First-principles data

The (001) surface of zabuyelite (CLi2O3) (film 8.7 angstroms in thickness) was studied in PBEsol, where its E_vac − E_VBM equals 5.87 eV.

A two-dimensional crystal of Ge2S3Se was studied in LDA (remark: doubtful), where its E_vac − E_VBM equals 6.04 eV.

Experiment gives AlAs (F-43m) an ionisation energy of 6 eV. Within PBE0@PBE, the (110) surface of zinc-blende AlAs (No. 216) (film 12.2 angstroms in thickness) is found to have an E_vac − E_VBM of 6.10 eV.

The (010) surface of CdHg2S4Zn (No. 8) (film 6.2 angstroms in thickness) was studied in HSE06@PBE, where its E_vac − E_VBM equals 6.47 eV.

Within PBEsol, the (010) surface of Cd2MgS3 (No. 44) (film 6.1 angstroms in thickness) is found to have an E_vac − E_VBM of 6.15 eV.

Within PBEsol, the (100) surface of Li3PS4 (No. 121) (film 8.3 angstroms in thickness) is found to have an E_vac − E_VBM of 5.75 eV.

Within PBE+D3(BJ), the (100) surface of As2In5P2Sb (No. 44) (film 6.6 angstroms in thickness) is found to have an E_vac − E_VBM of 4.87 eV.

The (11-20) surface of BP (No. 166) (film 8.1 angstroms in thickness) was studied in PBE, where its E_vac − E_VBM equals 5.38 eV.